Computed values

Within revPBE, Ti substituting for Al in ScAl2Ga3As6 (P31m) (1 in 6) (remark: doubtful: the moment doesn't fit the electron count, so bands are partly filled on this k-mesh) is found to have a calculated widest gap in the density of states around EF of 1.028 eV and a calculated electronic gap between occupied and empty levels of 0.000 eV.